DFT results

1. Fe-Pd-Ni compound Fe₄PdNi₇ (P1̄): GGA-PBEsol formation enthalpy -0.01 eV per atom
2. Mn-Pt-Pd compound MnPt₁₄Pd (P4/mmm), neutral Pd_Pt (site 2 of 5), 32-site supercell: r²SCAN average displacement of first-nearest-neighbor atoms away from the defect site -0.001 Å, maximum host-atom displacement 0.005 Å
3. TaNb₂MoGe₈ (tantalum niobium molybdenum germanide) (Pm), Al_Ge (site 1 of 8), substituted fraction x = 1/16: HSE energy of substitution 0.67 eV
4. nickel aluminate (I4₁/amd): rMS-RPBEl density of states within about 0.4 eV of the Fermi energy 0.429 states/eV per atom, spin polarization near the Fermi level -100 %, maximum local spin moment 1.645 μB
5. Mg₂ZnNiO₄ (magnesium zinc nickel oxide) (Cmmm): MACE-MPA-0 (machine-learned potential) (remark: not the ground state) modulus of rigidity (Hill average) 95.74 GPa, E_VRH 241.0 GPa, max. Γ phonon freq. (computed cell) 525.1 cm-1, alloy formation enthalpy from the Cmmm parent compounds Mg₃NiO₄ and Zn₃NiO₄ -14.72 meV atom⁻¹, Poisson's ratio (Voigt–Reuss–Hill average) 0.259, longitudinal wave velocity of the polycrystalline aggregate 7.650 km/s
6. FrKCl₂ (francium potassium chloride) (R3̄m): HLE16 electron effective mass 0.52 mₑ
7. PdPtGe (palladium platinum germanide) (I4̄m2), Co_Pt, 25% Co doping: r²SCAN lattice parameter a 4.025 Å, lattice parameter c 5.913 Å, average nearest-neighbor distance at the 10-coordinate dopant site 2.698 Å, volumetric strain based on volume per atom -3.184 %
8. SnSi2N4 (Cc), C substituting for N (site 2 of 4), 1 in 16: r²SCAN net spin magnetic moment per cell 0.999 μB, maximum local spin moment 0.399 μB
9. Mo-Ni compound MoNi₃ (P6₃/mmc), (101̄0) slab, 4.3 Å slab: r²SCAN density of states within about 0.2 eV of the Fermi energy 0.713 states/eV per atom
10. SnZnTe₂ (tin zinc telluride), neutral V_Te (next to 3 Zn) in a sheet, 36-site supercell: r²SCAN (remark: doubtful) ionization energy 4.82 eV
11. infinite-layer SrCuO₂, Mo_Sr, substituted fraction x = 1/8: r2SCAN+D3(BJ) (remark: doubtful) energy of substitution 2.91 eV
12. V-Mn-Ga compound VMn₅Ga₄ (P4/mmm), (101) slab, 11.1 Å slab: PET-OMat-S (machine-learned potential) E_surf 1.75 J/m²
13. Mg-Hf-Ir compound MgHf₅Ir₆ (Immm), (001) slab, 13.0 Å slab: r²SCAN electron work function 4.53 eV
14. YNiGe₂ (yttrium nickel germanide) (Cmcm), (001) slab, 4.1 Å slab: r²SCAN density of states within about 0.2 eV of the Fermi energy 0.803 states/eV per atom
15. Y-Pd-Al compound YPdAl₅ (P4/mmm): optB86b-vdW density of states within about 0.4 eV of the Fermi energy 0.317 states/eV per atom
16. ZrCo₄Ge₆ (zirconium cobalt germanide) (I4̄2m), (001) slab, 12.8 Å slab: N12 density of states within about 0.2 eV of the Fermi energy 0.483 states/eV per atom
17. Sc2Te3 (P21/m), (010) surface, 8.1 Å film: WC CBM depth below vacuum 4.39 eV
18. Au-Ag compound AuAg (Pmma): AM05 formation enthalpy -0.05 eV per atom [experiment: Ag0.5Au0.5 (alloy, Fm-3m): formation enthalpy = -0.95 kcal/mol (solid solution)]
19. Rb2O (R-3m), (11-20) surface, 4.2 Å film: MGGAC (remark: doubtful: the cells may differ in a second way, such as a distortion that only some of them made, so their differences needn't come from the stated change) CBM depth below vacuum 1.00 eV
20. Rh-Ni-Al compound Rh₂NiAl (Fm3̄m), (110) slab, 6.2 Å slab: HISS total magnetic moment per atom 0.52 μ_B/atom
21. Lu-Ni-Al compound LuNiAl₂ (Cmcm), (001) slab, 16.9 Å slab: r2SCAN-L density of states within about 0.2 eV of the Fermi energy 0.519 states/eV per atom
22. PtTe (platinum telluride), (101) film, ~14 Å thick, outermost Te replaced by S: HISS calculated band gap E_g 1.22 eV
23. Nb2Si3C5 (P3m1), B substituting for C (site 3 of 5), 1 in 20: GGA-PBEsol energy of substitution 0.92 eV
24. Sb6Se4Te5 (C2/m), Br substituting for Se (3-fold site), 1 in 12: rVV10 energy of substitution -0.51 eV
25. La3Pt2NiIn3 (P-62m): AM05 density of states within about 0.4 eV of the Fermi energy 0.698 states/eV per atom
26. silicon monotelluride (Cmc2₁), sheet, number of layers: 3: rVV10 calculated band gap E_g 0.22 eV [experiment: bulk SiTe (amorphous): optical gap = 1.24 eV (mobility edge to mobility edge transition, pump-probe reflectivity)]
27. Sr2Au6Ge3 (P31m), neutral Au vacancy (10-fold site), 33-atom cell: r2SCAN+SOC density of states within about 0.4 eV of the Fermi energy 0.393 states/eV per atom
28. vanadium monoselenide (Cmcm), Hf_V, substituted fraction x = 1/16: GGA-PBEsol energy of substitution -0.60 eV
29. Ba₃ZnN₂O (P4/mmm), As_N, substituted fraction x = 1/8: DFT-LDA calculated largest energy gap near the Fermi level 0.583 eV, calculated highest occupied to lowest unoccupied eigenvalue gap 0.583 eV
30. Co-Pt-Al compound Co₂PtAl₃, (110) film, thickness: approx. 8 Å, indexing: ordered cell, substitution: Ru for outermost Al: GGA-PBEsol mean nearest-neighbor separation 2.458 Å, thickness t measured between outermost atomic centres 6.021 Å, minimum distance d_min from a substitution site to any atom in the rest of the slab 2.418 Å
31. Co-Pt-Ni compound Co₂Pt₂Ni₃ (R3m), Cu_Ni (site 2 of 3), 8.33% Cu doping: r²SCAN density of states within about 0.4 eV of the Fermi energy 0.956 states/eV per atom, spin polarization near the Fermi level -69.70 %, maximum local spin moment 2.009 μB
32. YbNi₂Si₂ (ytterbium nickel silicide) (I4/mmm), neutral V_Yb, 25-site supercell: GGA-PBEsol (remark: doubtful: the average over energy may be far from the value at the Fermi level itself, and can even change the other way) density of states within about 0.4 eV of the Fermi energy 2.117 states/eV per atom